1. La3Si6N11 (space group P4bm), electrons: r2SCAN + SOC Seebeck coefficient at 900 K (doping 1e+18 per cm³) -790 μV/K, Seebeck coefficient at 900 K (doping 1e+19 per cm³) -592 μV/K, Seebeck coefficient at 900 K (doping 1e+20 per cm³) -393 μV/K, Seebeck coefficient at 900 K (doping 1e+21 per cm³) -193 μV/K
2. MgAlO(PO4) (space group P21/c), holes: r2SCAN + SOC (remark: The holes are so heavy that they may hop rather than move in bands, which the calculation assumes) Seebeck coefficient at 900 K (doping 1e+18 per cm³) 842 μV/K, Seebeck coefficient at 900 K (doping 1e+19 per cm³) 644 μV/K, Seebeck coefficient at 900 K (doping 1e+20 per cm³) 445 μV/K, Seebeck coefficient at 900 K (doping 1e+21 per cm³) 248 μV/K